Computed values

According to r²SCAN, SrCa5S6 (C2/m) has an energy above the convex hull of 10 meV atom⁻¹, an energy of cohesion of 4.95 eV per atom and a density of 2.79 g/cm^3.